r²SCAN+rVV10//rev-vdW-DF2 predicts that the ScBr3* + H* → ScBr2* + HBr* step on Sc/Si-terminated ScSi(010) in the c < a < b axis setting (remark: the same calculation in rev-vdW-DF2 missed its lab check; the path's real top is probably higher; probably too high; only an estimate, as no saddle converged; the top lies below the separated reactants or products) has an activation barrier from the separately adsorbed reactants of 2.94 eV.
r²SCAN+rVV10//rev-vdW-DF2 gives the elementary step CCHCH2O* + O* → CCHCHO* + OH* on Pt(111) (remark: the same calculation in rev-vdW-DF2 missed its lab check) an activation barrier from the separately adsorbed reactants of 1.39 eV.
r²SCAN+rVV10//rev-vdW-DF2 gives the elementary step H2O* + F* → HF* + OH* on Ir(100) (remark: the same calculation in rev-vdW-DF2 missed its lab check; a lower minimum lies just before the saddle; the top lies below the separated reactants or products) an activation barrier from the separately adsorbed reactants of -0.12 eV.
rev-vdW-DF2 predicts that the Langmuir–Hinshelwood step MoI4* + Al* → MoI3* + AlI* on the (110) surface of Mo precovered with 14.3 Al per nm² (supercell area of 1.12 nm²) (remark: this method missed its lab check on clean surfaces' barriers) has an activation barrier from the separately adsorbed reactants of 0.64 eV.
RPBE//rev-vdW-DF2 predicts that the Langmuir–Hinshelwood step CH3OH* + O* → CH3O* + OH* on the (0001) surface of Ru precovered with 5.9 O per nm² (supercell area of 1.02 nm²) has an activation barrier from the separately adsorbed reactants of 0.44 eV, a reverse activation barrier from the separately adsorbed products of 0.00 eV and an energy of the transition state less that on the clean surface, both relative to the gas of 0.40 eV.
r²SCAN+rVV10//rev-vdW-DF2 predicts that the reaction H2O* + I* → HI* + OH* on Co/Si-terminated CoSi2(110) (remark: the same calculation in rev-vdW-DF2 missed its lab check) has an activation barrier from the separately adsorbed reactants of 0.76 eV.
RPBE//rev-vdW-DF2 predicts that the reaction H2* + Cl* → HCl* + H* on Ni/Si-terminated NiSi(111) precovered with 6.9 Cl per nm² (supercell area of 1.16 nm²) (remark: the layer rearranges into a higher form than its reference, and a lower one may exist) has an activation barrier from the separately adsorbed reactants of 1.13 eV and a reverse activation barrier from the separately adsorbed products of 0.69 eV.
r²SCAN+rVV10//rev-vdW-DF2 gives the reaction Si3H8* + Cl* → SiH3SiH2SiH2* + HCl* on Ni-terminated δ-Ni2Si(100) (axes b < a < c) precovered with 5.7 Cl per nm² (supercell area of 1.05 nm²) (remark: the same calculation in rev-vdW-DF2 missed its lab check on clean surfaces' barriers; an adsorbed state may be short-lived; it may split as it lands; the barrier may be too high, as the path starts above the reactants' lowest state; the layer rearranges into a higher form than its reference, and a lower one may exist; close to its periodic image, so may depend on the cell's size) an activation barrier from the separately adsorbed reactants of 1.78 eV.
r²SCAN+rVV10//rev-vdW-DF2 gives the reaction Al(CH3)* + H* → Al* + CH4* on Al/Ru-terminated RuAl(110) (remark: the same calculation in rev-vdW-DF2 missed its lab check; the slab's lower magnetic state isn't used) an activation barrier from the separately adsorbed reactants of 1.89 eV.
rev-vdW-DF2 gives the reaction NiH(tmeda)Cl* + H* → Ni(tmeda)Cl* + H2* on Al-terminated Ni2Al3(10-11) (tmeda: tetramethylethylenediamine) (remark: this method missed its lab check) an activation barrier from the separately adsorbed reactants of 1.42 eV.
r²SCAN+rVV10//rev-vdW-DF2 predicts that the surface reaction MoI4* + SiCl3* → MoI3* + SiCl3I* on an Mo/Si-terminated (110) slab of tetragonal MoSi2 (remark: the same calculation in rev-vdW-DF2 missed its lab check; the top lies below the separated reactants or products) has an activation barrier from the separately adsorbed reactants of 0.82 eV.
rev-vdW-DF2 gives the reaction Ti(N(CH3)2)2Cl2* + SiCl3* → Ti(N(CH3)2)2Cl* + SiCl4* on Si/Ti-terminated Ti5Si3(0001) (remark: this method missed its lab check; the program warned about an electronic state; the barrier may be far too high, as the path may not begin at the reactant's lowest pose; further bonds break past the saddle) an activation barrier from the separately adsorbed reactants of 1.74 eV.
optB88-vdW//rev-vdW-DF2 predicts that the surface reaction between Al(CH3)3Cl* and Rh(PF3)2* giving Rh(CH3)(PF3)2* and Al(CH3)2Cl* on rhodium (100) (remark: the same calculation in rev-vdW-DF2 missed its lab check; a ligand is bound by another atom than usual; only an estimate, as no saddle converged) has an activation barrier from the separately adsorbed reactants of 0.61 eV.
RPBE//rev-vdW-DF2 gives the reaction HfF2* + H* → HfF* + HF* on Si-terminated HfSi(210) (axes b < c < a) an activation barrier from the separately adsorbed reactants of 2.26 eV.
r²SCAN+rVV10//rev-vdW-DF2 predicts that the formation of HF* and Al* from AlF* and H* on the Al-terminated NiAl (100) facet (remark: the same calculation in rev-vdW-DF2 missed its lab check; freeing the products takes more than this barrier; a much lower path may exist; probably too high; only an estimate, as no saddle converged; a reactant or product has no intact minimum) has an activation barrier from the separately adsorbed reactants of 2.08 eV.
RPBE//rev-vdW-DF2 gives Zr(C2H5)I3* + H* ⟶ ZrI3* + C2H6* on the Al-terminated (110) slab of ZrAl3 in the D0₂₃ structure an activation barrier from the separately adsorbed reactants of 0.58 eV.